With detailed balance with unit sticking on r2SCAN+rVV10//rev-vdW-DF2, we obtain for Al(N(CH3)2)2(iPr-amd) adsorbed on Al-terminated NiAl(100) (iPr-amd: N,N'-diisopropylacetamidinate) (remark: the same calculation in rev-vdW-DF2 missed its lab check on binding energies) a log10(k_des/s⁻¹) at 200 °C of -10.9, a log10(k_des/s⁻¹) at 300 °C of -4.9 and a log10(k_des/s⁻¹) at 400 °C of -0.7.

With RPBE at r2SCAN's lattice, we obtain for the V_O–H_i center in bixbyite yttrium(III) oxide (charge -1, C1 symmetry, local vibrational mode: the highest of 3) a harmonic vibrational frequency of 1113 1/cm.

With PBEsol on HSE06 geometries, we obtain for Ta_Hf in ferroelectric orthorhombic hafnium dioxide (charge -2, spin 1/2, about C1 symmetry, nucleus: O with 2 Hf at 2.03 to 2.10 Å and 1 Ta at 2.08 Å, 2.08 Å from the atom with the most spin) (remark: this charge is never the stable one; the electron may be partly the host's own) an isotropic part of the ¹⁷O hyperfine tensor of -1.93 MHz, an anisotropic ¹⁷O hyperfine coupling constant b (A∥ = a + 2b) of -4.65 MHz, a nuclear quadrupole coupling constant of ¹⁷O of 2.40 MHz and a ∫(ρ↑ − ρ↓) dV over the atom's Voronoi cell of 0.048 electrons.

With r2SCAN ΔSCF on r2SCAN+rVV10 geometries, we obtain for an N atom (in C8H24N4Ta; bonded to 2 C and Ta; one of 3 alike) of reacted Ta(NMe2)5 (split into C8H24N4Ta (on Mo and O) and C2H6N (on Mo)) on Mo(110), with half a layer of O in threefold hollows (2×1) (coverage 0.89 per nm²) (remark: not checked against measurements; other products may be lower; the hole is probably overscreened in this small cell) a core-level N 1s binding-energy shift (relative to N bonded to 2 C and Ta in gaseous Ta(NMe2)5, a mean over 5 such atoms, after adding the adsorbate-free surface's work function) of 0.64 eV and a final-state (screening) part of the N 1s shift (relative to N bonded to 2 C and Ta in gaseous Ta(NMe2)5, a mean over 5 such atoms, after adding the adsorbate-free surface's work function) of -1.77 eV.

With HSE06 on r2SCAN geometries, we obtain for Hg substituting for Zn at a c-type threading screw dislocation (TSD) in zinc(II) oxide (ZnO) (P63mc) (b = [0001], u = [0001], lowest-energy core of those found, linear defect density 1/(10.4 Å)) (remark: the same calculation in r2SCAN missed its lab check in Si) a defect–dislocation interaction energy, attraction counted as positive, Fermi energy 0.39 eV above the valence band edge of 1.53 eV and a defect–dislocation interaction energy, attraction counted as positive, Fermi energy 2.42 eV above the valence band edge of 1.23 eV.

With r2SCAN on HSE06 geometries, we obtain for the B_Si–V_Si center in 3C-carborundum (F-43m) (3C polytype, charge -1, spin 1, about Cs symmetry, nucleus: C with 1 B at 1.79 Å and 3 Si at 1.88 Å, 6.25 Å from the atom with the most spin) (remark: the ground state is unsure; may be spin-contaminated) a ∫(ρ↑ − ρ↓) dV over the atom's Voronoi cell of -0.032 electrons.

Calculations on Ti at the Σ5 (001) twist grain boundary in fcc Ir (substituting for Ir, 1.35 solute atoms per nm²) with LAK + Landauer transport (remark: the same calculation in r2SCAN missed its lab check on pure metals' clean boundaries; may not be converged) yield a segregation-induced change in GB specific resistance of 0.078 fΩ m², a specific resistance of 0.702 fΩ m², a mean reflection coefficient for electrons of 58.3 % and a Landauer conductance divided by cross-sectional area of 0.8308 ×10¹⁵ S/m².

Calculations on gas-phase ligand exchange between Zr(CH3)F3 and Al(CH3)3 to form Zr(CH3)2F2 and Al(CH3)2F with collision-limit rate theory on PBE0-D3(BJ)//ωB97X-D3(BJ) (remark: not checked against measurements; no saddle was found, and the real rate may be far lower; the pair may be trapped as a complex) yield an upper bound on log10 k_HPL at 100 °C (k in cm³/molecule/s) of -12.2, an upper bound on log10 k_HPL at 200 °C (k in cm³/molecule/s) of -11.4, an upper bound on log10 k_HPL at 300 °C (k in cm³/molecule/s) of -10.8 and an upper bound on log10 k_HPL at 400 °C (k in cm³/molecule/s) of -10.4.

With RPBE-D3//r2SCAN+rVV10, we obtain for SiMe3Cl adsorbed on bare anatase TiO2(001) (coverage 0.78 per nm², reacted: split into SiC3H9 (on O) and Cl (on Ti), 1 Si-Cl bond opened) (remark: not checked against measurements; the real surface's reconstruction is left out; the surface is metastable, as it has a lower form; other products may be lower) a reaction energy for chemisorption from the gas, with reaction at the surface (negative = exothermic) of -2.03 eV.

With LAK on r2SCAN geometries, we obtain for an O atom (bonded to 1 In, 1 Ga and 2 Zn; 3.11 Å from the defect) at an O vacancy (charge +2; the missing O was bonded to 1 In, 1 Ga and 1 Zn; nearest metals In at 2.1 Å, Ga at 2.4 Å, Zn at 2.7 Å, Ga at 3.6 Å and Ga at 3.7 Å) in InGaZnO4 (amorphous, quench rate = 3 K/ps) (remark: such values missed their lab check; a learned potential made the glass; includes a lasting rearrangement of the glass) a C_Q(¹⁷O) of -2.40 MHz.

Calculations on a zero-bias MIM junction of FE ZrO2(001) (Pca2_1) with W(110) on both sides (8 cation planes thick, bcc W strained to fit the film, abrupt single-domain model, polarization counted from cubic fluorite, with 1 O added for each outermost cation at its top interface, polarized away from the top interface, at the interface that the polarization points toward) with r2SCAN+rVV10 (remark: not checked against measurements) yield an interlayer spacing between the last cation layer of the film and the first electrode layer of 2.57 Å, a buckling of the first electrode layer of 0.35 Å, an areal Bader charge density of the nearer half of the electrode of 0.08 e/nm², a mean Bader charge on the outermost oxygen atoms of the film of -1.26 e and a maximum height of the film's O atoms above its outermost cation plane of 0.95 Å.

With HSE06, we obtain for a defect pair of gold on a lattice site and a vanadium interstitial in elemental silicon (Si) (charge -1, spin 3/2, about C3v symmetry, nucleus: Si with 3 Si at 2.34 to 2.35 Å, 1 Au at 2.46 Å and 1 V at 2.72 Å, 2.72 Å from the atom with the most spin, mean of 3 alike) (remark: sensitive to the k-mesh) a ∫(ρ↑ − ρ↓) dV over the atom's Voronoi cell of -0.002 electrons, a local s-channel spin population (PAW-sphere projection) of -0.008 electrons, an atomic p spin population ρ_p (PAW sphere) of -0.008 electrons and a N_d↑ − N_d↓ in the atom's PAW sphere of 0.003 electrons.

With r²SCAN, we obtain for Al on Si's site next to Al on Si's site in β-Si3N4 (P63/m) (in its lowest form at each charge) (remark: not checked against measurements) a lowest eigenvalue of the elastic dipole tensor in charge state 0 (positive for lattice expansion) of 0.3 eV, a median of the three elastic dipole tensor eigenvalues for the defect with charge 0 (positive when the crystal tends to expand) of 14.3 eV and a largest eigenvalue of the defect force-dipole tensor at charge 0 (positive when the defect expands the lattice) of 18.0 eV.

Calculations on the Sn_Ga–Zn_Ga center in β-gallia (charge +1, spin 1/2, on the Ga site with 4 O at a mean 1.84 Å and the Ga site with 6 O at a mean 2.00 Å, about Cs symmetry, nucleus: O with 1 Zn at 2.02 Å and 2 Ga at 2.05 Å, with the most spin) with r2SCAN on HSE06 geometries (remark: in a test radical the isotropic part was over 25% off the all-electron value) yield an isotropic part of the ¹⁷O hyperfine tensor of -93.3 MHz and an anisotropic ¹⁷O hyperfine coupling constant b (A∥ = a + 2b) of -112 MHz.

With PBEsol on r2SCAN+rVV10 geometries, we obtain for a free-standing (011) film of 8 cation layers cut from polar orthorhombic (Pca21) Hf0.5Zr0.5O2 (polar axis c, Hf and Zr in alternate planes, 1×2 cell, with 3 × (OH⁻ added on the positive face and H⁺ added on the negative face) per 75 Å² cell) (remark: not checked against measurements; includes the effect of the field from its faces' net charge; the bare film is only metastable; it may have no barrier to the lower form; only metastable) a reaction energy relative to the bare film per pair of charges added to the surfaces, with uptake of H2O (negative if favorable) of -2.335 eV.

With r²SCAN, we obtain for polar orthorhombic (Pca2_1) Hf0.5Zr0.5O2, Al on 3.12% of cation sites, Gd on 3.12% of cation sites, compensating O vacancies on 1.56% of O sites (zero pressure, one Hf15Zr15AlGdO63 SQS) (remark: not checked against measurements) a unit-cell dimension a of 5.276 Å, a unit-cell dimension along the b axis of 5.063 Å and a lattice constant c of 5.097 Å.

Calculations on Hf on Si's site near the interface of orthorhombic Hf0.5Zr0.5O2(100) on amorphous SiO2 (6.0 Å into the amorphous SiO2 from interface 2, at a site bonded to 4 O, Fermi level at the VBM of orthorhombic Hf0.5Zr0.5O2, against hcp Hf and Si) with HSE06 (remark: one site in one model; a hybrid's energy for a metal is a doubtful reference; not checked against measurements) yield a ΔH_f (q = 0) of -0.28 eV.

Calculations on a Mo atom (bonded to 2 O and 2 Cl, and to F of the surface) of intact adsorbed MoO2Cl2 on AlN(0001), with three F for every four top Al atoms (coverage 1.00 per nm²) with HSE06 ΔSCF on r2SCAN+rVV10 geometries (remark: its lab check passed, but had no case like this; the slab has an unscreened polarization field; the slab's own field lowers the top's lines by roughly 0.55 eV against the substrate's; its calibration, in a metal, may not carry over; a bond of the surface opens; less sure, as electrons probably drifted into a level that the hole pulls down; functionals disagree widely; less sure for a transition metal in a compound) yield a Mo 3d5/2 core ionization energy (relative to the vacuum level of the surface with no adsorbate, calibrated using one experimental peak) of 240.73 eV.

With r2SCAN+rVV10 on rev-vdW-DF2 geometries, we obtain for an ordered monolayer of the thiol C6H6S (R-SH → RS* + H*, R = phenyl, H* on a surface anion) on (001) face of bare monoclinic ZrO2 (grafting density 2.48 molecules/nm², 2 per simulation cell) (remark: this kind of calculation missed its lab check; such changes were mostly too negative; the surface may rebuild to a lower form) a coating-induced work function change Δφ from the vacuum level shift under flat-band conditions of -0.70 eV.

With LAK on r2SCAN geometries, we obtain for a Zn atom (bonded to 4 O; 3.58 Å from the defect) at an O vacancy (charge +2; the missing O was bonded to 4 Zn; nearest metals Zn at 1.9 Å, Zn at 2.0 Å, Zn at 2.1 Å, Zn at 2.9 Å and Zn at 3.3 Å) in amorphous In-Zn mixed oxide with a molar In-to-Zn ratio of 1:5 (remark: such values missed their lab check; a learned potential made the glass) a ⁶⁷Zn NMR quadrupolar coupling parameter C_Q of -19.1 MHz.

Calculations on the (501) surface of Co (Fm-3m) (unreconstructed, vicinal to (100)) with r2SCAN+rVV10 on rescaled PBEsol geometries (remark: not checked against measurements) yield a specific surface energy of 3.05 J m-2. Measurements on Co (Fm-3m) find a mean surface energy of 2.282 J/m² (high temperature, near melting point).

Calculations on platinum monosilicide (PtSi) (Pnma) (MnP prototype, b < a < c setting, [100] tensile loading, other stresses relaxed to zero) with r²SCAN (remark: in r2SCAN the structure is unstable, or nearly so, even before it's strained) yield a length of the most stretched Pt–Pt bond at 0% tensile strain of 2.884 Å, a length of the most stretched Pt–Pt bond at 1% tensile strain of 2.911 Å, a length of the most stretched Pt–Pt bond at 2.5% tensile strain of 2.950 Å, a length of the most stretched Pt–Pt bond at 5% tensile strain of 3.017 Å, a length of the most stretched Pt–Pt bond at 7.5% tensile strain of 3.084 Å and a length of the most stretched Pt–Pt bond at 10% tensile strain of 3.151 Å.

With r²SCAN, we obtain for GaN (F-43m) (in shear on (111) along [11-2], other stresses relaxed) a shear modulus G at small strain of 81 GPa.

Calculations on the band of the O-H stretch of OH bonded to Si (2 modes per cell) at the reacting site after the step Ga-O-H* + HfCl4 → Ga-O-HfCl3* + HCl (earlier: GaMe3 binds at O-H and loses Me as CH4, then H2O replaces the grafted group's Me with OH, releasing CH4 (twice)) on α-cristobalite SiO2(101) with 4.9 single silanols per nm² (1.6 nm² cell) with GGA-PBEsol (remark: such values missed their lab check in r2SCAN+rVV10; another conformer than in r2SCAN+rVV10; the product may have lower forms) yield an intensity-weighted mean harmonic frequency of 3614 1/cm.